DFT results

transition-state theory on optB88-vdW//r²SCAN+rVV10 (no better than guessing on published processes) gives the initial uptake of (cyclopentadienyl)tris(dimethylamido)hafnium with no inhibitor on pristine Cu(111) against AlN(0001) whose top-layer Al atoms carry NH<sub>2</sub> (75%) or NH<sub>3</sub> (25%) (precursor at 10 Pa) (remark: r2SCAN+rVV10 missed its lab check on sticking probabilities; first steps on ideal surfaces, not a film's selectivity; this approach missed its lab check on selectivity; uptake on AlN may be too high; uptake on Cu(111) may be too high) a log10[uptake rate on Cu(111) / uptake rate on AlN] at 150 °C of 22.3, a log10[uptake rate on Cu(111) / uptake rate on AlN] at 250 °C of 18.9 and a log10[uptake rate on Cu(111) / uptake rate on AlN] at 350 °C of 16.2.